DFT results

formula & space group & case & method & lowest ω_opt(Γ) (< 0 if imaginary) [cm^-1] \\
\hline
BaPb3S4 & Cmmm, orthorhombic & uniaxially strained by +0.8% along [010] & PBEsol & -58.04 \\